{"formula": "oxygen as an impurity at the asymmetrical 77° (9 -5 -4 -3)//(-3 8 -5 -7) boundary in h.c.p. ruthenium", "case": "lowest arrangement found, 8.69 solute atoms per nm²", "xc": "PBEsol", "remark": "not checked against measurements; the solute changed the boundary's structure; a lower structure may exist", "segregation energy from its most stable site in bulk Ru (negative if bound) (mean per solute atom) [eV]": -2.47}